DFT results

When the indium gallium aluminum arsenide InGa₂AlAs₄ [P3m1, trigonal] is calculated with DFT (PBEsol), the a-axis length is 4.078 Å and the c lattice constant is 13.46 Å.

We ran DFT (PBE) on a 2D sheet of vanadium platinum selenide VPt₂Se₆ [C2/m, monoclinic] (2-layer) (remark: doubtful: the cells may differ in a second way, such as a distortion that only some of them made, so their differences needn't come from the stated change) and found that its largest on-site spin moment is 1.489 μ_B.

We ran TPSS on W2Mo3N5 [P-6m2] and found that its N(E) within ~0.4 eV of EF is 0.573 states/eV per atom.

When Zr₂Hf₂SiGe₃O₁₆ [P-4m2, tetragonal] is calculated with SevenNet-0 (machine-learned potential), the Voigt–Reuss–Hill shear modulus is 81.61 GPa, the E_VRH is 214.9 GPa, the maximum phonon frequency at Γ (simulation cell) is 942.1 1/cm and the E_mix (ref. HfZrSi₂O₈ and HfZrGe₂O₈, both I-4m2) is 5.823 meV atom⁻¹.

When RuCo2 [P-3m1] is calculated with DFT (PBEsol) (remark: not the ground state), the a-axis length is 2.553 Å, the c lattice constant is 6.102 Å, the density ρ is 10.56 g/cc, the avg. NN distance rNN is 2.470 Å and the smallest interatomic separation is 2.428 Å.

We ran DFT (PBE) on AlNaK₂AsP [Ima2, orthorhombic] and found that its cell volume per atom is 26.9 Å^3/atom.

When the (100) surface of In₃NAs₂ [Imm2, orthorhombic] (4.0 Å thin film) is calculated with DFT (PBEsol), the E_surf is 0.48 J/m².

We ran rev-vdW-DF2 on the neutral point defect Mo_Te in MoW₃Se₆Te₂ [P-6m2, hexagonal] (36-site supercell) and found that its avg. 1NN radial relaxation around the defect (+ outward, − inward) is -0.178 Å and its largest displacement magnitude among host-lattice atoms is 0.191 Å.

When a neutral Cd vacancy in CdO [F-43m] (32-atom cell, O-rich) is calculated with MACE-MPA-0 (machine-learned potential), the formation enthalpy is 1.98 eV.

When the (110) surface of Ni-W compound NiW [P4/mmm, tetragonal] (11.2 Å thin film) is calculated with WC (remark: doubtful: it includes the strain energy of another functional's geometry), the E_surf is 3.02 J/m².

When Cd2AsP3 [C2] is calculated with DFT-LDA, the formation energy from the elements is -0.06 eV per atom.

When the calcium zinc fluoride CaZnF₄ [Cmmm, orthorhombic] is calculated with PBE0@PBE, the calculated lowest direct band-gap energy E_dir is 8.407 eV.

When ordered PbS₀.₅Se₀.₅ [R-3m, rhombohedral] is calculated with SCAN (remark: doubtful: it includes the strain energy of another functional's geometry), the formation energy from the elements is -0.57 eV per atom.

We ran DFT (PBE) on Mg₂GeSiN₄ [Pc, monoclinic] and found that its electron effective mass m* is 0.30 mₑ.

We ran DFT (PBEsol) on the (110) surface of iridium oxide IrO₂ [Pa-3, cubic] (3.4 Å thin film) and found that its E_surf is 1.96 J/m².

When the neutral point defect V_Te (site 1 of 3) in NbSeTe [Cm, monoclinic] (relative to the pure elements, supercell of 27 atoms) is calculated with PET-MAD-S 1.6 (machine-learned potential) (remark: doubtful: it includes the strain energy of another functional's geometry), the formation enthalpy is 1.97 eV.

We ran HSE06+D3(BJ) on a 2D sheet of indium telluride InTe [P-6m2, hexagonal] (2-layer) (remark: doubtful) and found that its IP is 5.37 eV.

When the (010) surface of Ga2AlAs2Sb [Cm] (8.4 Å film) is calculated with r2SCAN meta-GGA, the IP is 5.18 eV.

We ran PET-MAD-S 1.6 (machine-learned potential) on the point defect Pb_As in palladium cadmium arsenide Pd₅CdAs [P4/mmm, tetragonal] (1/4 substitution) and found that its substitution energy E_sub is 1.54 eV.

We ran PET-OMat-S (machine-learned potential) on HgCdSTe [R3m, rhombohedral] and found that its elastic stiffness constant C44 is 6.40 GPa, its νH is 0.384, its longitudinal acoustic velocity (polycrystalline average) is 2.846 km/s, its shear sound speed (polycrystalline) is 1.235 km/s and its θD from the mean sound velocity is 131.4 K.

We ran PET-MAD-S 1.6 (machine-learned potential) on vanadium at the Nb position in ordered Ta₀.₇₅Nb₀.₂₅C [Pm-3m, cubic] (1/4 substitution) and found that its substitution energy E_sub is 0.25 eV.

When the (11-20) surface of GaIn₄As₂Sb₃ [R3m, rhombohedral] (6.7 Å thin film) is calculated with DFT (PBEsol), the calculated lowest direct band-gap energy E_dir is 0.457 eV.

When WSTe [R3m, rhombohedral] is calculated with PBE+D3(BJ), the hole effective mass (harmonic mean over directions) is 0.787 mₑ.

We ran PET-OMat-S (machine-learned potential) on HfGeSi₄N₈ [I-4, tetragonal] and found that its cell volume per atom is 11.0 Å^3/atom.